DFT results

- Hf$_3$Co$_2$Ni$_2$Si$_5$ (space group Pmm2, #25): r2SCAN lattice constant a 3.962 angstrom, cell parameter along the b axis 8.061 angstrom, c 5.723 angstrom
- HfZr$_2$S$_4$Se$_2$ (space group P$\bar{3}$m1, #164), Br$_\text{Se}$, 1 in 8: r²SCAN+D3(BJ) lattice constant a 3.686 angstrom, c 17.98 angstrom, mean distance between the dopant and its 3 nearest neighbours 2.793 angstrom, volume change per atom -0.100 %
- Y$_3$PtGa$_3$ (space group P$\bar{1}$, #2), Zn$_\text{Ga}$ (next to 1 Ga and 3 Pt), 1 in 12: r2SCAN lattice constant a 4.312 angstrom, cell parameter along the b axis 5.760 angstrom, c 13.60 angstrom, mean distance between the dopant and its 4 nearest neighbours 2.670 angstrom, volume change per atom -0.083 %
- WCrCo$_2$ (space group P4/mmm, #123): r2SCAN lattice constant a 3.600 angstrom, c 3.610 angstrom
- triclinic CaSi$_2$O$_5$, Bi$_\text{Si}$ (site 2 of 5), 1 in 8: HSE06 lattice constant a 7.125 angstrom, cell parameter along the b axis 7.705 angstrom, c 7.623 angstrom, mean distance between the dopant and its 6 nearest neighbours 2.232 angstrom, volume change per atom 17.74 %
- Al5 Ir1 Ni1 Ru3 (space group #99), Au_Ni defect, 1 out of 4: PBEsol lattice constant a 2.989 angstrom, c 14.68 angstrom, mean distance between the dopant and its 14 nearest neighbours 2.768 angstrom, volume change per atom 1.383 %
- Sr$_2$CaAg$_6$, film with its surfaces parallel to the (10$\bar{1}$0) planes, about 7 Å thick ({11-20} on the underlying hexagonal axes): PBEsol lattice constant a 3.832 angstrom, cell parameter along the b axis 8.160 angstrom, average nearest-neighbour interatomic distance 2.868 angstrom, thickness t measured between outermost atomic centres 4.614 angstrom
- Mo$_3$Ru$_5$ (space group P$\bar{6}$m2, #187): r2SCAN lattice constant a 2.741 angstrom, c 17.55 angstrom, density 11.54 g/cc, average nearest-neighbour interatomic distance 2.693 angstrom, min. internuclear distance 2.648 angstrom
- Y$_4$O (space group Pm$\bar{3}$m, #221), F$_\text{O}$, 1 in 8: r2SCAN lattice constant a 4.985 angstrom, mean distance between the dopant and its 6 nearest neighbours 2.621 angstrom, volume change per atom 1.112 %
- MgZrGa6 (space group P4/mmm), Cd substituting for Ga (site 2 of 2), 1 in 24: r2SCAN lattice constant a 5.862 angstrom, c 4.043 angstrom, mean distance between the dopant and its 12 nearest neighbours 2.943 angstrom, volume change per atom 0.871 %
- CaInB2O6 (space group R-3), Si substituting for B, 1 in 8: r2SCAN lattice constant a 4.900 angstrom, c 16.49 angstrom, mean distance between the dopant and its 3 nearest neighbours 1.675 angstrom, volume change per atom -0.964 %
- SnPt$_7$Al$_4$ (space group Cm, #8), far pair: r2SCAN lattice constant a 10.92 angstrom, cell parameter along the b axis 8.176 angstrom, c 9.683 angstrom, minimum Sn–Sn separation 3.928 angstrom
- ZrPt$_6$Ag (space group P4/mmm, #123), Zn$_\text{Pt}$ (next to 4 Ag and 8 Pt), 8.33% Zn: r2SCAN lattice constant a 4.013 angstrom, c 7.892 angstrom, mean distance between the dopant and its 12 nearest neighbours 2.820 angstrom, volume change per atom -0.376 %
- Hf$_3$TaS$_7$Se (space group P3m1, #156), Br$_\text{S}$ (site 4 of 7), 1 in 28: r²SCAN+D3(BJ) lattice constant a 3.602 angstrom, c 23.74 angstrom, mean distance between the dopant and its 3 nearest neighbours 2.840 angstrom, volume change per atom 1.496 %
- Bi$_2$S$_2$Te (space group R3m, #160): HSE06+D3 lattice constant a 4.118 angstrom, c 29.37 angstrom, density 7.042 g/cc, average nearest-neighbour interatomic distance 2.884 angstrom, mean interlayer d-spacing 9.791 angstrom
- Sc$_4$Ru$_3$Pd (space group P4/mmm, #123), Cu$_\text{Pd}$, 1 in 4: r2SCAN lattice constant a 4.535 angstrom, c 6.425 angstrom, mean distance between the dopant and its 8 nearest neighbours 2.797 angstrom, volume change per atom -0.236 %